Calculated properties

We ran rev-vdW-DF2 on N2 adsorbed on Ru(0001) precovered with 2.5 acac per nm² (1.59 nm² cell, acac: acetylacetonate) and found that its Bader net charge Q_ads is -0.31 e, its change in surface work function after adsorption is 0.17 eV and its highest-frequency harmonic mode of the adsorbate is 2066 cm^-1.
When SiH(NMe2)3 adsorbed on GaN(0001), with OH on three in four of the top Ga atoms and H2O on the rest (not dissociated, surface concentration 0.95E14 cm-2) is calculated with r2SCAN+rVV10 (remark: the slab has an unscreened polarization field; the surface is metastable, as it has a lower form), the sum of the net atomic Bader charges over the adsorbate is 0.04 e and the adsorption-induced change in vacuum level, ΔE_vac is -0.48 eV.
When SiH3(NMe2) adsorbed on AlN(10-10), with one OH on each top Al and one H on each top N (coverage 1.08 per nm², intact) is calculated with r2SCAN+rVV10 (remark: the surface is metastable, as it has a lower form), the sum of the net atomic Bader charges over the adsorbate is 0.04 e and the adsorption-induced change in vacuum level, ΔE_vac is -0.32 eV.
When adsorbed AlH(CH3)2F on Al/Ru-terminated RuAl(110) is calculated with rev-vdW-DF2, the Bader net charge Q_ads is -0.50 e, the work function change upon adsorption at one adsorbate per 1.01 nm² is -0.32 eV and the highest-frequency harmonic mode of the adsorbate is 3013 cm^-1.
When Ir(acac)3 on Ir(211) precovered with 5.5 × 10¹⁴ H atoms/cm² (1.82 nm² cell, acac: acetylacetonate) is calculated with rev-vdW-DF2, the Bader net charge Q_ads is 0.09 e, the change in surface work function after adsorption is -1.83 eV and the highest-frequency harmonic mode of the adsorbate is 3112 cm^-1.
When RuO4 adsorbed on aminated monoclinic HfO2(001), with 3.8 bridging NH2 and 3.8 bridging OH per nm² (coverage 0.95 per nm², intact) is calculated with r2SCAN+rVV10 (remark: the surface is metastable, as it has a lower form), the sum of the net atomic Bader charges over the adsorbate is -0.19 e and the adsorption-induced change in vacuum level, ΔE_vac is 0.16 eV.
When SiBrI2 adsorbed on the (110) facet of tetragonal-phase MoSi2 terminated by molybdenum and silicon is calculated with rev-vdW-DF2 (remark: some starts fell apart, so it may be short-lived), the Bader net charge Q_ads is -0.49 e, the work function change upon adsorption at one adsorbate per 1.25 nm² is 0.40 eV and the highest-frequency harmonic mode of the adsorbate is 414 cm^-1.
We ran r2SCAN+rVV10 on SF6 adsorbate on F-modified α-cristobalite SiO2(101) (F: 4.9 nm⁻²) (not dissociated, surface concentration 0.61E14 cm-2) and found that its sum of the net atomic Bader charges over the adsorbate is -0.01 e and its adsorption-induced change in vacuum level, ΔE_vac is -0.09 eV.
When atomic F adsorbed on Al/Ir-terminated IrAl(110) precovered with 11.7 F per nm² (1.02 nm² cell) is calculated with rev-vdW-DF2 (remark: the surface itself rearranges; the layer rearranges into a lower form than its reference; an adsorbed state may be short-lived; the layer has a lower arrangement that the search missed; may include a further rebuilding of the surface), the Bader net charge Q_ads is -0.90 e, the change in surface work function after adsorption is -0.03 eV and the highest-frequency harmonic mode of the adsorbate is 403 cm^-1.
When SiCl2N(CH3)2/HfSi(210) (Si termination, lattice parameters b < c < a) is calculated with rev-vdW-DF2 (remark: some starts fell apart, so it may be short-lived), the Bader net charge Q_ads is -0.79 e, the work function change upon adsorption at one adsorbate per 1.07 nm² is 0.02 eV and the highest-frequency harmonic mode of the adsorbate is 3035 cm^-1.
When TaBr5 adsorbed on Al-terminated Al3Ta(110) precovered with 17.2 H per nm² (simulation cell of 1.4 nm² in the surface plane) is calculated with rev-vdW-DF2 (remark: the surface itself rearranges; the layer rearranges into a higher form than its reference, and a lower one may exist; it may split as it lands; the search may have missed a lower arrangement of the layer; may include a further rebuilding of the surface), the Bader net charge Q_ads is -0.60 e, the change in surface work function after adsorption is 0.64 eV and the highest-frequency harmonic mode of the adsorbate is 233 cm^-1.
When SiH2I2 on the N(CH3)2-modified Mo3Si(110) slab (silicon termination, initial N(CH3)2 surface density 3.7 per nm²) (simulation cell of 1.35 nm² in the surface plane) is calculated with rev-vdW-DF2 (remark: the layer rearranges into a higher form than its reference, and a lower one may exist; the search may have missed a lower arrangement of the layer), the Bader net charge Q_ads is -0.59 e, the change in surface work function after adsorption is 0.63 eV and the highest-frequency harmonic mode of the adsorbate is 1525 cm^-1.
We ran rev-vdW-DF2 on AlHF on Al-terminated Ni2Al3(10-11) and found that its Bader net charge Q_ads is -0.60 e, its work function change upon adsorption at one adsorbate per 1.21 nm² is 0.78 eV and its highest-frequency harmonic mode of the adsorbate is 1434 cm^-1.
When Pt(CH3)2(CO)2 adsorbed on Si-terminated PtSi(011) (axes b < a < c) precovered with 2.5 H per nm² (1.58 nm² cell) is calculated with rev-vdW-DF2 (remark: it may split as it lands), the Bader net charge Q_ads is -0.89 e, the change in surface work function after adsorption is 0.02 eV and the highest-frequency harmonic mode of the adsorbate is 3055 cm^-1.
When C2H6 on bare θ-phase TaN(0001) terminating in Ta (not dissociated, surface concentration 1.12E14 cm-2) is calculated with r2SCAN+rVV10 (remark: the surface is metastable, as it has a lower form), the sum of the net atomic Bader charges over the adsorbate is -0.08 e and the Φ(with adsorbate) − Φ(without adsorbate) is -0.71 eV.
When EtCOOH adsorbed on Si(111), with one H on each top Si atom (not dissociated, surface concentration 0.87E14 cm-2) is calculated with r2SCAN+rVV10, the sum of the net atomic Bader charges over the adsorbate is -0.02 e and the adsorption-induced change in vacuum level, ΔE_vac is -0.20 eV.
We ran rev-vdW-DF2 on NH3 on the (321) surface of molybdenum precovered with 9.0 CO species per nm² (simulation cell of 1.11 nm² in the surface plane) (remark: the layer has a lower arrangement that the search missed; the search may have missed a lower arrangement of the layer) and found that its Bader net charge Q_ads is 0.17 e, its change in surface work function after adsorption is -0.67 eV and its highest-frequency harmonic mode of the adsorbate is 3398 cm^-1.
We ran rev-vdW-DF2 on CO2 adsorbed on Rh(211) precovered with 7.5 O per nm² (1.07 nm² cell) and found that its Bader net charge Q_ads is -0.01 e, its change in surface work function after adsorption is -0.05 eV and its highest-frequency harmonic mode of the adsorbate is 2330 cm^-1.
We ran rev-vdW-DF2 on SiH2I adsorbed on Si-terminated CoSi2(111) precovered with 3.4 (EtCp) per nm² (1.49 nm² cell) (remark: the layer rearranges into a higher form than its reference, and a lower one may exist; the layer has a lower arrangement that the search missed) and found that its Bader net charge Q_ads is -0.28 e, its change in surface work function after adsorption is 0.25 eV and its highest-frequency harmonic mode of the adsorbate is 2185 cm^-1.
When Si2H6 adsorbed on the Cl-precovered (8.5 nm⁻²), Co/Si-terminated CoSi(100) surface (simulation cell of 1.17 nm² in the surface plane) is calculated with rev-vdW-DF2 (remark: the surface itself rearranges; it may split as it lands), the Bader net charge Q_ads is 0.01 e, the change in surface work function after adsorption is 0.00 eV and the highest-frequency harmonic mode of the adsorbate is 2177 cm^-1.
When CHCC adsorbed on the O-precovered (6.6 nm⁻²), Al/Co-terminated CoAl(110) surface (simulation cell of 0.91 nm² in the surface plane) is calculated with rev-vdW-DF2, the Bader net charge Q_ads is -1.87 e, the change in surface work function after adsorption is -0.16 eV and the highest-frequency harmonic mode of the adsorbate is 3007 cm^-1.
We ran rev-vdW-DF2 on Rh(CO)2 adsorbed on the mixed aluminum/rhodium-terminated (110) face of RhAl already covered with 5.9 Al(CH3) species per square nanometer (simulation cell of 1.01 nm² in the surface plane) and found that its Bader net charge Q_ads is -1.65 e, its change in surface work function after adsorption is 0.58 eV and its highest-frequency harmonic mode of the adsorbate is 1961 cm^-1.
We ran r2SCAN+rVV10 on O3 precursor or reactant on an unpassivated α-Al2O3(1-102) surface (not dissociated, surface concentration 0.82E14 cm-2) (remark: the gap nearly closes, so it's sensitive to the cell and method) and found that its sum of the net atomic Bader charges over the adsorbate is -0.72 e, its adsorption-induced change in vacuum level, ΔE_vac is 0.20 eV and its absolute Hirshfeld spin moment of the adsorbate is 0.69 μB.
When AlH(CH3)2 on EtCp-precovered (3.0 nm⁻²) Al/Ni-terminated NiAl(110) (simulation cell of 1.64 nm² in the surface plane) is calculated with rev-vdW-DF2, the Bader net charge Q_ads is 0.12 e, the change in surface work function after adsorption is 0.18 eV and the highest-frequency harmonic mode of the adsorbate is 3056 cm^-1.